First-principles data

Within transition-state theory on optB88-vdW//r2SCAN+rVV10, dicarbonyl(methylcyclopentadienyl)(nitrosyl)molybdenum adsorbed on a full inhibitor layer of bis(dimethylamino)dimethylsilane (bound by SiMe2(NMe2)2 → SiC4H12N* + C2H6N*; 1.3 per nm²), less one molecule per cell, on bare W(110) (1.48 nm² cell) (remark: not checked against measurements; with estimated vibrations) is found to have a Arrhenius activation energy of molecular desorption (250 °C) of 4.17 eV, a log10 of the rate constant of molecular desorption in s⁻¹ (150 °C) of -27.6, a log10 of the rate constant of molecular desorption in s⁻¹ (250 °C) of -18.1 and a log10 of the rate constant of molecular desorption in s⁻¹ (350 °C) of -11.7.

Bis(ethylcyclopentadienyl)ruthenium adsorbed on a full inhibitor layer of (dimethylamino)trimethylsilane (bound by SiMe3(NMe2) + H* → SiC3H9* + C2H7N; 2.7 per nm²) on amorphous WO3 with 4.1 × 10¹⁴ OH/cm² (model of W native oxide) (1.46 nm² cell) was studied in transition-state theory on r2SCAN+rVV10 (remark: not checked against measurements; one patch of a glass that a learned potential made; with estimated vibrations), where its Arrhenius activation energy of molecular desorption (250 °C) equals 0.56 eV, its log10 of the prefactor of molecular desorption in s⁻¹ (250 °C) equals 18.2, its log10 of the rate constant of molecular desorption in s⁻¹ (150 °C) equals 11.6 and its log10 of the rate constant of molecular desorption in s⁻¹ (250 °C) equals 12.9.

Within transition-state theory on optB88-vdW//r2SCAN+rVV10, H2 adsorbed on a full inhibitor layer of butylphosphonic acid (bound by BuPO3H2 + OH* → PC4H10O3* + H2O; 3.4 per nm²) on non-crystalline TiO2 with 4.1 surface OH groups per square nanometer (1.46 nm² cell) (remark: r2SCAN+rVV10 missed its lab check on layers' densities and losses; one patch of a glass that a learned potential made) is found to have a Arrhenius activation energy of molecular desorption (250 °C) of 0.04 eV, a log10 of the rate constant of molecular desorption in s⁻¹ (150 °C) of 11.6, a log10 of the rate constant of molecular desorption in s⁻¹ (250 °C) of 11.7, a log10 of the rate constant of molecular desorption in s⁻¹ (350 °C) of 11.8 and a log10 of the rate constant of molecular desorption in s⁻¹ (450 °C) of 11.8.

Within transition-state theory on rev-vdW-DF2//r2SCAN+rVV10, bis(dimethylamino)dimethylsilane adsorbed on non-crystalline HfO2 with 6.7 surface OH groups per square nanometer (1.19 nm² cell) (remark: not checked against measurements; one patch of a glass that a learned potential made) is found to have a Arrhenius activation energy of molecular desorption (250 °C) of 0.82 eV, a log10 of the rate constant of molecular desorption in s⁻¹ (150 °C) of 10.1 and a log10 of the rate constant of molecular desorption in s⁻¹ (250 °C) of 12.0.

Aniline adsorbed on amorphous SiO2 dried to 1.4 free OH per nm², with strained Si atoms exposed (1.45 nm² cell) was studied in transition-state theory on optB88-vdW//r2SCAN+rVV10 (remark: not checked against measurements; one patch of a glass that a learned potential made; the slab has a lower form), where its Arrhenius activation energy of molecular desorption (250 °C) equals 1.72 eV, its log10 of the rate constant of molecular desorption in s⁻¹ (150 °C) equals -2.1, its log10 of the rate constant of molecular desorption in s⁻¹ (250 °C) equals 1.9, its log10 of the rate constant of molecular desorption in s⁻¹ (350 °C) equals 4.5 and its log10 of the rate constant of molecular desorption in s⁻¹ (450 °C) equals 6.4.

Within transition-state theory on HSE06-D3(BJ)//r2SCAN+rVV10, RuO4 adsorbed on a full inhibitor layer of butanoic acid (bound by nPrCOOH + NH2* → C4H7O2* + NH3; 4.3 per nm²), less one molecule per cell, on non-crystalline Si3N4 with 4.3 surface NH2 and 4.3 surface NH per square nanometer (1.16 nm² cell) (remark: not checked against measurements; its electronic state is in doubt; one patch of a glass that a learned potential made; the slab has a lower form; with estimated vibrations) is found to have a Arrhenius activation energy of molecular desorption (250 °C) of 0.27 eV, a log10 of the rate constant of molecular desorption in s⁻¹ (150 °C) of 12.1 and a log10 of the rate constant of molecular desorption in s⁻¹ (250 °C) of 12.8.

Within transition-state theory on ωB97M-V//r2SCAN+rVV10, HfCl4 adsorbed on a full inhibitor layer of (dimethylamino)trimethylsilane (bound by SiMe3(NMe2) + H* → SiC3H9* + C2H7N; 2.7 per nm²) on amorphous MoO3 with 4.1 OH/nm² (model of the native oxide on Mo) (1.46 nm² cell) (remark: not checked against measurements; one patch of a glass that a learned potential made; with estimated vibrations) is found to have a Arrhenius activation energy of molecular desorption (250 °C) of 1.09 eV, a log10 of the rate constant of molecular desorption in s⁻¹ (150 °C) of 4.8, a log10 of the rate constant of molecular desorption in s⁻¹ (250 °C) of 7.3 and a log10 of the rate constant of molecular desorption in s⁻¹ (350 °C) of 9.0.

Within transition-state theory on ωB97M-V//r2SCAN+rVV10, H2O adsorbed on a full inhibitor layer of trimethoxy(propyl)silane (bound by Si(nPr)(OMe)3 + H* → SiC5H13O2* + CH4O; 1.6 per nm²) on non-crystalline Ta2O5 with 4.7 surface OH groups per square nanometer (1.27 nm² cell) (remark: r2SCAN+rVV10 missed its lab check on layers' densities and losses; one patch of a glass that a learned potential made; the slab has a lower form) is found to have a Arrhenius activation energy of molecular desorption (250 °C) of 0.39 eV, a log10 of the rate constant of molecular desorption in s⁻¹ (150 °C) of 10.8, a log10 of the rate constant of molecular desorption in s⁻¹ (250 °C) of 11.7, a log10 of the rate constant of molecular desorption in s⁻¹ (350 °C) of 12.3 and a log10 of the rate constant of molecular desorption in s⁻¹ (450 °C) of 12.7.

Bis(ethylcyclopentadienyl)ruthenium adsorbed on a full inhibitor layer of hexafluoroacetylacetone (enol) (bound by Hhfac → C5HO2F6* + ½ H2; 2.5 per nm²) on clean Ru(0001) surface (1.57 nm² cell) was studied in transition-state theory on r2SCAN+rVV10 (remark: not checked against measurements; with estimated vibrations), where its Arrhenius activation energy of molecular desorption (250 °C) equals 0.63 eV, its log10 of the prefactor of molecular desorption in s⁻¹ (250 °C) equals 18.2, its log10 of the rate constant of molecular desorption in s⁻¹ (150 °C) equals 10.7 and its log10 of the rate constant of molecular desorption in s⁻¹ (250 °C) equals 12.2.

Within transition-state theory on rev-vdW-DF2//r2SCAN+rVV10, tetrakis(dimethylamido)hafnium adsorbed on a full inhibitor layer of butylphosphonic acid (bound by BuPO3H2 + OH* → PC4H10O3* + H2O; 4.5 per nm²), less one molecule per cell, on hydroxylated monoclinic ZrO2(-111) with 4.5 bridging OH nm⁻² (1.33 nm² cell) (remark: not checked against measurements; the reference layer relaxed to a lower form; with estimated vibrations) is found to have a Arrhenius activation energy of molecular desorption (250 °C) of 0.67 eV, a log10 of the rate constant of molecular desorption in s⁻¹ (150 °C) of 11.1 and a log10 of the rate constant of molecular desorption in s⁻¹ (250 °C) of 12.6.

MoCl5 adsorbed on a full inhibitor layer of imidazole (bound by imidazole → C3H3N2* + ½ H2; 5.9 per nm²) on clean Mo(110) surface (1.54 nm² cell) was studied in transition-state theory on optB88-vdW//r2SCAN+rVV10 (remark: not checked against measurements; each molecule is taken to wait as the bound ion; the adsorbed precursor is ionized, so this holds only at about one per cell; with estimated vibrations), where its Arrhenius activation energy of molecular desorption (400 °C) equals 3.45 eV, its log10 of the rate constant of molecular desorption in s⁻¹ (250 °C) equals -16.5, its log10 of the rate constant of molecular desorption in s⁻¹ (400 °C) equals -9.0 and its log10 of the rate constant of molecular desorption in s⁻¹ (550 °C) equals -4.3.

Within transition-state theory on r2SCAN+rVV10, MoO2Cl2 adsorbed on a full inhibitor layer of butyl(dimethylamino)dimethylsilane (bound by SiMe2(nBu)(NMe2) + H* → SiC6H15* + C2H7N; 2.7 per nm²), less one molecule per cell, on non-crystalline Al2O3 with 7.2 surface OH groups per square nanometer (1.11 nm² cell) (remark: not checked against measurements; one patch of a glass that a learned potential made; the reference layer relaxed to a lower form; the slab has a lower form; with estimated vibrations) is found to have a Arrhenius activation energy of molecular desorption (400 °C) of 1.00 eV, a log10 of the prefactor of molecular desorption in s⁻¹ (400 °C) of 18.3, a log10 of the rate constant of molecular desorption in s⁻¹ (250 °C) of 8.6, a log10 of the rate constant of molecular desorption in s⁻¹ (400 °C) of 10.8 and a log10 of the rate constant of molecular desorption in s⁻¹ (550 °C) of 12.2.

Within transition-state theory on rev-vdW-DF2//r2SCAN+rVV10, HfCl4 adsorbed on a full inhibitor layer of trimethoxy(propyl)silane (bound by Si(nPr)(OMe)3 → SiC5H13O2* + CH3O*; 1.3 per nm²), less one molecule per cell, on bare C54-TiSi2(001) (1.57 nm² cell) (remark: not checked against measurements; the slab has a lower form; with estimated vibrations) is found to have a Arrhenius activation energy of molecular desorption (250 °C) of 3.54 eV, a log10 of the rate constant of molecular desorption in s⁻¹ (150 °C) of -24.5, a log10 of the rate constant of molecular desorption in s⁻¹ (250 °C) of -16.4 and a log10 of the rate constant of molecular desorption in s⁻¹ (350 °C) of -11.0.

Si2H6 adsorbed on bare Si(100), with buckled dimers (p(2×2)) (1.18 nm² cell) was studied in transition-state theory on HSE06-D3(BJ)//r2SCAN+rVV10 (remark: not checked against measurements), where its Arrhenius activation energy of molecular desorption (250 °C) equals 0.75 eV, its log10 of the rate constant of molecular desorption in s⁻¹ (150 °C) equals 6.9, its log10 of the rate constant of molecular desorption in s⁻¹ (250 °C) equals 8.6, its log10 of the rate constant of molecular desorption in s⁻¹ (350 °C) equals 9.7 and its log10 of the rate constant of molecular desorption in s⁻¹ (450 °C) equals 10.5.

Within transition-state theory on optB88-vdW//r2SCAN+rVV10, butanethiol adsorbed on clean (010) surface of orthorhombic NiSi (Pnma, b < a and b < c) (1.13 nm² cell) (remark: not checked against measurements; the slab has a lower form) is found to have a Arrhenius activation energy of molecular desorption (250 °C) of 1.12 eV, a log10 of the rate constant of molecular desorption in s⁻¹ (150 °C) of 4.2, a log10 of the rate constant of molecular desorption in s⁻¹ (250 °C) of 6.8, a log10 of the rate constant of molecular desorption in s⁻¹ (350 °C) of 8.5 and a log10 of the rate constant of molecular desorption in s⁻¹ (450 °C) of 9.7.

Within transition-state theory on optB88-vdW//r2SCAN+rVV10, MoCl5 adsorbed on Cu2O(100) slab with 5.6 bridge-bonded OH per nm² (native Cu oxide model) (1.43 nm² cell) (remark: not checked against measurements; an electron probably moves on adsorption; includes a rearrangement of the surface) is found to have a Arrhenius activation energy of molecular desorption (250 °C) of 2.00 eV, a log10 of the rate constant of molecular desorption in s⁻¹ (150 °C) of -6.3, a log10 of the rate constant of molecular desorption in s⁻¹ (250 °C) of -1.7, a log10 of the rate constant of molecular desorption in s⁻¹ (350 °C) of 1.3 and a log10 of the rate constant of molecular desorption in s⁻¹ (450 °C) of 3.5.

Within transition-state theory on rev-vdW-DF2//r2SCAN+rVV10, (dimethylamino)trimethylsilane adsorbed on Si0.5Ge0.5(100), with OH on each dimer's Si and H on its Ge, on alternate sides of the row (1.22 nm² cell) (remark: not checked against measurements; one random arrangement of the alloy) is found to have a Arrhenius activation energy of molecular desorption (250 °C) of 0.74 eV, a log10 of the rate constant of molecular desorption in s⁻¹ (150 °C) of 9.2, a log10 of the rate constant of molecular desorption in s⁻¹ (250 °C) of 10.9, a log10 of the rate constant of molecular desorption in s⁻¹ (350 °C) of 12.0 and a log10 of the rate constant of molecular desorption in s⁻¹ (450 °C) of 12.8.